First-principles data

| Formula | Space group | Case | Functional | Result |
|---|---|---|---|---|
| ScAlO3 perovskite | Pnma | (102) surface | r2SCAN meta-GGA | surface energy per unit area 1.83 J/m^2 |
| ZrGe2O6 | P42/mnm | - | r2SCAN meta-GGA | volume 10.5 Å3/atom |
| LaSbO4 | Pbcn | - | HSE06 hybrid DFT | volume 15.0 Å3/atom |
| BaBS₃ | Pnnm | - | DD-RSH-CAM with spin-orbit coupling | theoretical E_g^dir − E_g (DD-RSH-CAM) 0.12 eV |
| CoAs2O6 | P-31m | - | r2SCAN meta-GGA | density ρ 5.70 g/cm^3; energy above the convex hull of competing phases -38 meV per atom; cohesion energy 4.37 eV/atom |
| Cu₂ZnSiTe₄ | I4̄ | - | r2SCAN meta-GGA | volume 26.6 Å3/atom |
| chalcopyrite MgSnAs₂ | I4̄2d | - | Boltzmann equation in r2SCAN+rVV10 | off-diagonal share of the lattice thermal conductivity at room temperature from r2SCAN Boltzmann transport 0.94 %; ratio of maximum to minimum directional lattice thermal conductivity at room temperature from the Boltzmann transport equation with the r2SCAN functional 1.04; lattice thermal conductivity along the least conductive direction at room temperature (BTE, r2SCAN) 12.81 W m⁻¹ K⁻¹; average phonon linewidth-to-frequency ratio at room temperature from the Boltzmann transport equation with r2SCAN 0.77 %; Tr(κ_L)/3 at room temperature from DFT (r2SCAN) and the Boltzmann transport equation 12.99 W m⁻¹ K⁻¹ |
| Ag₄(SO₄)Te | P2₁3 | - | an optimally tuned hybrid with spin-orbit coupling | theoretical band gap 2.09 eV |